Calculated properties

At the B2GP-PLYP-D3(BJ)//ωB97X-D3(BJ) level, dissociative electron attachment to gas-phase C2F2 yielding CF⁻ + CF (parent molecule: difluoroacetylene) (remark: not checked against measurements) shows a thermochemical onset at 0 K of 4.48 eV.
At the CCSD(T)//ωB97X-D3(BJ) level, the gas-phase dissociative ionization e⁻ + GeHMe2Cl → GeMe2Cl + H⁺ + 2 e⁻ (remark: not checked against measurements) shows a thermochemical onset at 0 K of 17.19 eV.
At the B2GP-PLYP-D3(BJ)//ωB97X-D3(BJ) level, the Fe(CO)3⁻ + CO channel of dissociative attachment to Fe(CO)4 in the gas phase (remark: not checked against measurements; a ground state's spin is unsure; spin-contaminated) shows a thermochemical onset at 0 K of 0.17 eV.
According to r2SCAN-D4//ωB97X-D3(BJ), the gas-phase ion-pair formation e⁻ + Mo(CO)4(NMe3) → Mo(CO)3(NMe3)⁻ + CO⁺ + e⁻ (remark: not checked against measurements) has a thermochemical onset at 0 K of 14.71 eV.
At the B2GP-PLYP-D3(BJ)//ωB97X-D3(BJ) level, the gas-phase reaction e + CHF2CF2CH2F → CH2F⁺ + CHF2CF2 + 2e (parent molecule: 1,1,2,2,3-pentafluoropropane) (remark: this method's mean absolute error is over its lab check's limit) shows a thermochemical onset at 0 K of 12.95 eV.
At the PBE0-D3(BJ)//ωB97X-D3(BJ) level, the gas-phase dissociative electron attachment e⁻ + GeClI → GeI + Cl⁻ (remark: not checked against measurements) shows a thermochemical onset at 0 K of 0.42 eV.
According to PBE0-D3(BJ)//ωB97X-D3(BJ), the gas-phase dissociative electron attachment e⁻ + SiCl2(NMe2)2 → SiCl2(NMe2) + NMe2⁻ (remark: not checked against measurements) has a thermochemical onset at 0 K of 3.56 eV.
According to PBE0-D3(BJ)//ωB97X-D3(BJ), dissociative electron attachment to gas-phase FeOF2 yielding O⁻ and FeF2 (remark: not checked against measurements; the double hybrid and the other functionals disagree) has a thermochemical onset at 0 K of 0.73 eV.
At the PBE0-D3(BJ)//ωB97X-D3(BJ) level, the process SO2H2(g) + e⁻ → HSO2(g) + H⁺(g) + 2e⁻ (remark: not checked against measurements) shows a thermochemical onset at 0 K of 16.47 eV.
According to r2SCAN-D4//ωB97X-D3(BJ), the gas-phase dissociative electron attachment e⁻ + Cu(N2) → Cu⁻ + N2 (remark: not checked against measurements) has a thermochemical onset at 0 K of -1.22 eV.
According to B2GP-PLYP-D3(BJ)//ωB97X-D3(BJ), the gas-phase ion-pair process e⁻ + Al(SH)3 → Al(SH)2⁺ + SH⁻ + e⁻ (remark: not checked against measurements) has a thermochemical onset at 0 K of 8.84 eV.
According to ωB97M-V//ωB97X-D3(BJ), the gas-phase ion-pair formation e⁻ + SiEt(OMe) → SiEt⁺ + OCH3⁻ + e⁻ (remark: not checked against measurements) has a thermochemical onset at 0 K of 9.82 eV.
According to ωB97M-V//ωB97X-D3(BJ), the gas-phase dissociative electron attachment e⁻ + WF5(OiPr) → WF4(OiPr)⁻ + F (remark: not checked against measurements) has a thermochemical onset at 0 K of 3.09 eV.
According to r2SCAN-D4//ωB97X-D3(BJ), the gas-phase reaction e + GeH(SiH3) → SiH3⁺ + GeH + 2e (remark: not checked against measurements) has a thermochemical onset at 0 K of 10.65 eV.
According to CCSD(T)//ωB97X-D3(BJ), the gas-phase dissociative electron attachment e⁻ + AlCl2(OH2) → AlCl(OH2) + Cl⁻ (remark: not checked against measurements) has a thermochemical onset at 0 K of -0.03 eV.
At the CCSD(T)//ωB97X-D3(BJ) level, OH⁻ formation from NiO(OH) by gas-phase DEA with loss of neutral NiO (remark: not checked against measurements) shows a thermochemical onset at 0 K of 1.52 eV.
According to r2SCAN-D4//ωB97X-D3(BJ), the electron-induced dipolar dissociation of gaseous FeF(CO)2 into F⁻ and Fe(CO)2⁺ (remark: not checked against measurements; a ground state's spin is unsure) has a thermochemical onset at 0 K of 8.61 eV.
At the PBE0-D3(BJ)//ωB97X-D3(BJ) level, the gas-phase electron-impact dissociative ionization e + V(SH)3 → V(SH)2⁺ + SH + 2e (remark: not checked against measurements) shows a thermochemical onset at 0 K of 10.86 eV.
According to ωB97M-V//ωB97X-D3(BJ), dissociative electron attachment to gas-phase AlOCl yielding Cl⁻ and AlO (remark: not checked against measurements) has a thermochemical onset at 0 K of 0.78 eV.
At the B2GP-PLYP-D3(BJ)//ωB97X-D3(BJ) level, the gas-phase dissociative electron attachment e⁻ + HfCl3(acac) → HfCl2(acac) + Cl⁻ (acac: acetylacetonato) (remark: not checked against measurements) shows a thermochemical onset at 0 K of 0.90 eV.
At the r2SCAN-D4//ωB97X-D3(BJ) level, the gas-phase dissociative electron attachment e⁻ + Mg(OEt) → Mg + OEt⁻ (remark: not checked against measurements) shows a thermochemical onset at 0 K of 1.06 eV.
At the ωB97M-V//ωB97X-D3(BJ) level, the process ScI2(OH)(g) + e⁻ → ScI(OH)(g) + I⁺(g) + 2e⁻ (remark: not checked against measurements; includes a large, rough spin-orbit shift) shows a thermochemical onset at 0 K of 13.94 eV.
According to PBE0-D3(BJ)//ωB97X-D3(BJ), the gas-phase reaction e + RuH(PF3)2 → PF3⁺ + RuH(PF3) + 2e (remark: not checked against measurements) has a thermochemical onset at 0 K of 12.89 eV.
According to ωB97M-V//ωB97X-D3(BJ), the process IrOF4(g) + e⁻ → IrOF3(g) + F⁺(g) + 2e⁻ (remark: not checked against measurements) has a thermochemical onset at 0 K of 19.93 eV.
According to r2SCAN-D4//ωB97X-D3(BJ), the gas-phase dissociative ionization e⁻ + ZrCl3(OiPr) → ZrCl2(OiPr)⁺ + Cl + 2 e⁻ (remark: not checked against measurements) has a thermochemical onset at 0 K of 11.95 eV.
According to r2SCAN-D4//ωB97X-D3(BJ), the gas-phase dissociative electron attachment e⁻ + Mo(NtBu)2(NH2)2 → Mo(NtBu)(NH2)2 + NtBu⁻ (remark: not checked against measurements; a ground state's spin is unsure) has a thermochemical onset at 0 K of 4.75 eV.
At the B2GP-PLYP-D3(BJ)//ωB97X-D3(BJ) level, the gas-phase dissociative ionization e⁻ + GeMe3(NEt2) → GeMe3⁺ + NEt2 + 2 e⁻ (remark: not checked against measurements) shows a thermochemical onset at 0 K of 9.50 eV.
At the ωB97M-V//ωB97X-D3(BJ) level, the gas-phase dissociative ionization e⁻ + SeH(tBu) → SeH + tBu⁺ + 2 e⁻ (remark: not checked against measurements) shows a thermochemical onset at 0 K of 9.09 eV.
According to B2GP-PLYP-D3(BJ)//ωB97X-D3(BJ), the Ru(C4H6)⁻ + C6H6 channel of dissociative attachment to Ru(C6H6)(C4H6) in the gas phase (ligand: butadiene) (remark: not checked against measurements) has a thermochemical onset at 0 K of 3.10 eV.
At the CCSD(T)//ωB97X-D3(BJ) level, the gas-phase dissociative ionization e⁻ + AlEt2Cl → AlEt2⁺ + Cl + 2 e⁻ (remark: not checked against measurements) shows a thermochemical onset at 0 K of 11.34 eV.
At the r2SCAN-D4//ωB97X-D3(BJ) level, the breakup of a free B(CF3) molecule into atomic boron and CF3⁻ on electron capture (remark: not checked against measurements) shows a thermochemical onset at 0 K of 1.54 eV.
At the PBE0-D3(BJ)//ωB97X-D3(BJ) level, the gas-phase ion-pair formation e⁻ + SnCl2(NEtMe) → SnCl(NEtMe)⁺ + Cl⁻ + e⁻ (remark: not checked against measurements) shows a thermochemical onset at 0 K of 6.44 eV.